DFT results

## hafnium titanium nitride (HfTi₂N₃) (P3̄m1)
DFT-r2SCAN results
surface energy for the energetically favored orientation and termination: 1.51 J m⁻²
work function of the most stable termination of the lowest-energy surface: 2.45 eV

## scandium hafnium silicide (ScHfSi₂) (Amm2)
DFT-r2SCAN results
surface energy for the energetically favored orientation and termination: 1.37 J m⁻²
work function of the most stable termination of the lowest-energy surface: 3.39 eV